F⁻-mediated oxidation of the Si-Si linkage of cluster SiH(OH)₂-SiH₃ (silicon model) by H₂O₂ in H2O, 1 mol dm⁻³ preassociated etchant, 3 further water molecules treated explicitly, oxidation in more than one elementary step by LC-ωPBE-D3(BJ)/SMD//B3LYP-D4 (remark: this method missed its lab check; the change with temperature is unreliable) -> log10 of the per-bond transition state theory rate in s⁻¹ at 80 °C with 1 M preformed etchant complex -0.8